{"compound": "La3Sn7", "space_group": "Cmmm", "method": "r2SCAN", "reflectance (450 nm) [%]": 59, "reflectance (550 nm) [%]": 57, "reflectance (633 nm) [%]": 62, "reflectance (650 nm) [%]": 62}